{"formula": "Zn-Si co-doped h-BN-like AlN (8.33% Zn, 8.33% Si of cation sites), constrained to be planar", "case": "wz (0001) in-plane lattice, ε_∥ = -3%, 1 SQS, Al40Zn4Si4N48", "xc": "HSE06 on r²SCAN+rVV10 geometries", "remark": "not checked against measurements", "energy relative to the wurtzite film [meV per formula unit]": 688.5}
{"formula": "planar-constrained hexagonal h-GaN with 16.7% of the cations replaced by Sc", "case": "wz (0001) in-plane lattice, ε_∥ = +1%, 1 SQS, Ga40Sc8N48", "xc": "r²SCAN+rVV10", "remark": "not checked against measurements", "energy relative to the wurtzite film [meV per formula unit]": 395.4}
{"formula": "planar-constrained hexagonal h-GaN with 8.33% of the cations replaced by La", "case": "wz (0001) in-plane lattice, ε_∥ = -3%, 1 SQS, Ga44La4N48", "xc": "DFT (PBEsol)", "remark": "not checked against measurements", "energy relative to the wurtzite film [meV per formula unit]": 527.1}
{"formula": "planar-constrained hexagonal h-ZnO with 50% of the cations replaced by Mg", "case": "wz (0001) in-plane lattice, ε_∥ = 0%, 1 SQS, Zn24Mg24O48", "xc": "DFT (PBEsol)", "remark": "not checked against measurements", "energy relative to the wurtzite film [meV per formula unit]": 170.8}
{"formula": "planar-constrained hexagonal h-AlN with 16.7% of the cations replaced by Sc", "case": "wz (0001) in-plane lattice, ε_∥ = 0%, 1 SQS, Al40Sc8N48", "xc": "DFT (r2SCAN)", "remark": "not checked against measurements", "energy relative to the wurtzite film [meV per formula unit]": 337.5}
{"formula": "planar-constrained hexagonal h-AlN with 8.33% of the cations replaced by La", "case": "wz (0001) in-plane lattice, ε_∥ = -2%, 1 SQS, Al44La4N48", "xc": "r²SCAN+rVV10", "remark": "not checked against measurements", "energy relative to the wurtzite film [meV per formula unit]": 549.2}
{"formula": "planar-constrained hexagonal h-GaN with 16.7% of the cations replaced by Gd", "case": "wz (0001) in-plane lattice, ε_∥ = -1%, 1 SQS, Ga40Gd8N48", "xc": "DFT (PBEsol)", "remark": "not checked against measurements", "energy relative to the wurtzite film [meV per formula unit]": 473.0}
{"formula": "planar-constrained hexagonal h-Al0.75Sc0.25N with 16.7% of the cations replaced by Ga", "case": "wz (0001) in-plane lattice, ε_∥ = -3%, 1 SQS, Al28Sc12Ga8N48", "xc": "DFT (PBEsol)", "remark": "not checked against measurements", "energy relative to the wurtzite film [meV per formula unit]": 531.0}
{"formula": "planar-constrained hexagonal h-AlN with 16.7% of the cations replaced by Gd", "case": "wz (0001) in-plane lattice, ε_∥ = 0%, 1 SQS, Al40Gd8N48", "xc": "DFT (PBEsol)", "remark": "not checked against measurements", "energy relative to the wurtzite film [meV per formula unit]": 387.2}
{"formula": "planar-constrained hexagonal h-GaN with 16.7% of the cations replaced by La", "case": "wz (0001) in-plane lattice, ε_∥ = +3%, 1 SQS, Ga40La8N48", "xc": "DFT (r2SCAN)", "remark": "not checked against measurements", "energy relative to the wurtzite film [meV per formula unit]": 357.9}
{"formula": "layered hexagonal (held flat) AlN with Gd on 8.33% of the cation sites", "case": "clamped to the wurtzite phase's (0001) plane at -3% biaxial strain, one quasi-random Al44Gd4N48 cell", "xc": "HSE06 on r²SCAN+rVV10 geometries", "remark": "not checked against measurements", "energy relative to the wurtzite film [meV per formula unit]": 634.8}
{"formula": "planar-constrained hexagonal h-AlN with 8.33% of the cations replaced by B", "case": "wz (0001) in-plane lattice, ε_∥ = -1%, 1 SQS, Al44B4N48", "xc": "r²SCAN+rVV10", "remark": "not checked against measurements", "energy relative to the wurtzite film [meV per formula unit]": 462.1}